DFT results

crystal; case; theory; remark; initial-state Bader charge of C (no core hole) [e]; Bader charge of C with the core hole (hole charge included) [e]; gain in QTAIM electron population of the adsorbate due to the core hole (exaggerates the charge transfer)
bare Ta(110) surface; "C atom (in C2H5Al; bonded to 2 H and Al, and to 2 Ta of the surface) of reacted AlMe2Cl (split into C2H5Al (on Ta), H (on Ta) and Cl (on Ta)), adsorbate coverage of 0.81 per nm²"; r2SCAN on r2SCAN+rVV10 geometries; other products may be lower; -1.20; -1.58; 0.81